Simulation summary

1. HgCd2Br6 (C222): r²SCAN+rVV10 with independent particles and HSE06's gap, where absorption reaches 1 per μm absorption onset (α = 1 μm⁻¹) 3.11 eV
2. Mg2P2Se6 (R-3): r²SCAN+rVV10 with independent particles and HSE06's gap, where absorption reaches 1 per μm (remark: 0.42 eV above the gap) absorption onset (α = 1 μm⁻¹) 3.43 eV
3. NaLi2LaAs2 (P-3m1): r²SCAN with independent particles and G0W0's gap, where absorption reaches 1 per μm (remark: by direct transitions alone, 0.71 eV above the indirect gap) absorption onset (α = 1 μm⁻¹) 1.82 eV
4. NbSeBr3 (P63/m): an independent-particle absorption spectrum (r²SCAN+D4, shifted to HSE06's gap) (remark: by direct transitions alone, 0.05 eV above the indirect gap) absorption onset (α = 1 μm⁻¹) 1.53 eV